First-principles data

amorphous SiO2 with 4.1 Si-CH3 per nm², surface O atom (bonded to 2 Si, and to Zr of the adsorbate; 1.5 Å below the adsorbate-free surface's top heavy atom; one of 2 alike) beside intact adsorbed ZrCl4, coverage 0.69 per nm² by HSE06 ΔSCF on r²SCAN+rVV10 geometries (remark: its lab check passed, but had no case like this; one small patch, and a learned potential made the glass; at best metastable, as a reacted form is lower) -> EB(O 1s) (adsorbate-free surface E_vac = 0, calibrated to one experimental line) 537.76 eV, O 1s BE shift from the substrate signal 0.49 eV
hydroxylated monoclinic HfO2(-111), with 2.3 terminal OH and 2.3 bridging OH per nm², surface O atom (bonded to 3 Hf, and to Zr of the adsorbate; 1.2 Å below the adsorbate-free surface's top heavy atom) beside reacted ZrCl4 (split into Cl3Zr (on Hf and O) and Cl (on Hf)), coverage 0.76 per nm² by r²SCAN ΔSCF on r²SCAN+rVV10 geometries (remark: its lab check passed, but had no case like this; other products may be lower) -> EB(O 1s) (adsorbate-free surface E_vac = 0, calibrated to one experimental line) 534.97 eV, O 1s BE shift from the substrate signal -0.23 eV, initial-state component of the O 1s binding energy shift with respect to the substrate line -0.12 eV, screening component of the substrate-referenced oxygen 1s binding-energy shift -0.11 eV
clean (111) surface of iridium, O atom (bonded to H and O, and to Ir of the surface) of intact adsorbed H2O2, coverage 0.98 per nm² by RPBE ΔSCF on r²SCAN+rVV10 geometries (remark: at best metastable, as a reacted form is lower) -> oxygen 1s electron binding energy below the Fermi level after calibration against a single experimental peak 533.07 eV
amorphous Al2O3 surface with OH at an areal density of 7.2 nm⁻², O atom (bonded to C) of intact adsorbed CoCp(CO)2, coverage 0.90 per nm² by PBEsol ΔSCF on r²SCAN+rVV10 geometries (remark: its lab check passed, but had no case like this; one small patch, and a learned potential made the glass; the surface is metastable, as it has a lower form) -> EB(O 1s) (adsorbate-free surface E_vac = 0, calibrated to one experimental line) 539.11 eV, O 1s BE shift from the substrate signal 3.06 eV
amorphous HfO2 between TiN(001) electrodes, O atom (bonded to 4 Hf at 2.04 to 2.83 Å; 2.6 Å from the defect's centre; 4.5 Å into the amorphous HfO2 from the electrode's outer plane) at an O vacancy (4.3 Å into the amorphous HfO2 from the electrode's outer plane) in a stack by LAK ΔSCF on r²SCAN geometries (remark: atoms' shifts narrowly missed their lab check; one small model of the interface; the stack has a lower, rebuilt form; the oxide's binding energies are probably too high) -> O 1s CEBE (zero at EF, scale calibrated to one measured line) 531.23 eV
Ru(0001)-(2×2) with 0.25 ML of O in hcp sites, surface O atom (bonded to 3 Ru, and to Sn of the adsorbate; level with the adsorbate-free surface's top heavy atom) beside reacted SnCl4 (split into Cl3Sn (on O and Ru) and Cl (on Ru)), coverage 0.99 per nm² by PBEsol ΔSCF on r²SCAN+rVV10 geometries (remark: its lab check passed, but had no case like this; other products may be lower) -> oxygen 1s electron binding energy below the Fermi level after calibration against a single experimental peak 531.14 eV
H/Si(100)-(2×1) (1 ML, one H per dimer atom), O atom (in CO2; bonded to C) of reacted CO2 (inserted into a surface Si-Si bond), coverage 0.85 per nm² by r²SCAN ΔSCF on r²SCAN+rVV10 geometries (remark: other products may be lower; less sure, as electrons probably drifted into a level that the hole pulls down) -> EB(O 1s) (adsorbate-free surface E_vac = 0, calibrated to one experimental line) 535.68 eV
amorphous InGaZnO4 surface with OH at an areal density of 6.9 nm⁻², surface O atom (bonded to Ga, and to Ta of the adsorbate; 1.0 Å below the adsorbate-free surface's top heavy atom) beside reacted TaCl5 (split into Cl4Ta (on In and O) and Cl (on Ga)), coverage 0.86 per nm² by PBEsol ΔSCF on r²SCAN+rVV10 geometries (remark: its lab check passed, but had no case like this; one small patch, and a learned potential made the glass; the surface is metastable, as it has a lower form; other products may be lower) -> EB(O 1s) (adsorbate-free surface E_vac = 0, calibrated to one experimental line) 535.39 eV, O 1s BE shift from the substrate signal 0.75 eV
adsorbate-free CoSi2(111) cut to expose an intact Si-Co-Si sandwich layer, O atom (bonded to 2 Si of the surface) of reacted O3 (split into 2 × O (on Si) and O (on Co and Si)), coverage 0.91 per nm² by PBEsol ΔSCF on r²SCAN+rVV10 geometries (remark: its lab check passed, but had no case like this; other products may be lower) -> oxygen 1s electron binding energy below the Fermi level after calibration against a single experimental peak 531.09 eV